[HISS] IrPt3Ni3 in R-3, (0001) surface, 8.6 Å film (remark: doubtful): work function Φ = 4.88 eV
[HISS] ScZrRuIn in P4mm, #99, (110) facet, 6.8 Å film (remark: doubtful): work function Φ = 4.16 eV
[GGA-PBEsol] Rh3Sn4, (100) film, about 12 Å thick, with Co for the outermost Rh: work function Φ = 4.18 eV
[r2SCAN+D3(BJ)] Nb2Te in P4/nmm, #129, freestanding sheet, 2 layers: work function Φ = 3.84 eV
[optB86b-vdW] La2YRhPd2Sn3 in Amm2, #38, (010) facet, 19.6 Å film: work function Φ = 2.92 eV
[r²SCAN] HfAu5 in Cmmm, #65, (010) facet, 18.1 Å film: work function Φ = 4.92 eV
[LDA] CoPt2Cu in P4/mmm, #123, (110) facet, 3.8 Å film: work function Φ = 5.36 eV
[r2SCAN+rVV10] Co5Ni in P-62m, (10-10) surface, 3.7 Å film: work function Φ = 4.56 eV
[r2SCAN+SOC] LaYBi2 in R-3m, #166, (11-20) facet, 9.1 Å film: work function Φ = 3.55 eV
[vdW-DF-cx] Heusler NbNi2Ga in Fm-3m, (110) surface, 8.4 Å film: work function Φ = 4.14 eV
[GGA-PBEsol] CaZn3Ga in I4mm, #107, (100) facet, 4.2 Å film: work function Φ = 3.70 eV
[LDA+SOC] BaGeAs, (11-20) slab, about 9 Å thick, with Sb for the outermost As: work function Φ = 3.47 eV
[r2SCAN+rVV10] BaRuP in P4/nmm, #129, (100) facet, 4.0 Å film: work function Φ = 3.54 eV
[r²SCAN] RuZn2Si, (10-10) slab, about 10 Å thick (on the ordered crystal's own axes): work function Φ = 4.33 eV
[HISS] YTi2Co2 in I4/mmm, #139, (100) facet, 16.4 Å film: work function Φ = 3.53 eV
[r²SCAN] TaNi3 in P63/mmc, (10-10) surface, 8.8 Å film: work function Φ = 4.65 eV
[GGA-PBEsol] ScNbCo2 in P4/mmm, #123, (110) facet, 8.6 Å film: work function Φ = 3.90 eV
[BEEF-vdW] Cu8In in I4/mmm, #139, (100) facet, 7.8 Å film: work function Φ = 4.64 eV
[LDA] TaIrZn2 in I-4m2, #119, (100) facet, 10.4 Å film: work function Φ = 4.97 eV
[GGA-PBEsol] Pt4Cu in I4/m, #87, (100) facet, 9.1 Å film: work function Φ = 5.30 eV
[GGA-PBEsol] PtPdSi2 in P2_1/m, #11, (010) facet, 3.6 Å film: work function Φ = 4.95 eV
[HSE] Zr2Sn in Pnma, #62, (001) facet, 18.2 Å film: work function Φ = 3.19 eV
[HSE] ordered Hf0.5Zr0.5NbSn in I4mm, #107, (100) facet, 6.0 Å film: work function Φ = 4.18 eV
[GGA-PBEsol] Ta3WMo in C2/m, #12, (110) facet, 8.6 Å film: work function Φ = 4.35 eV
[GGA-PBEsol] TaWAu in P4/nmm, (100) surface, 4.9 Å film: work function Φ = 4.15 eV
[r²SCAN] Mg3Y3Au2Ga in P-62m, #189, (10-10) facet, 13.1 Å film: work function Φ = 3.28 eV
[HSE] NiCuAl in Cmcm, (010) surface, 11.7 Å film: work function Φ = 4.64 eV
[WC] Mg2RhAu in P4/mmm, #123, (110) facet, 13.7 Å film: work function Φ = 4.10 eV
[r2SCAN+rVV10] ScIrGa in Pnma, (100) surface, 12.6 Å film: work function Φ = 3.22 eV
[HSE12s] Fe5As in Cmmm, #65, (010) facet, 11.8 Å film (remark: doubtful): work function Φ = 4.46 eV
[HSE] MoAl2 in Cmcm, #63, (001) facet, 11.0 Å film: work function Φ = 4.13 eV
[BEEF-vdW] BaSr4Ca in P4/mmm, (110) surface, 13.3 Å film (remark: doubtful: the cells may differ in a second way, such as a distortion that only some of them made, so their differences needn't come from the stated change): work function Φ = 2.78 eV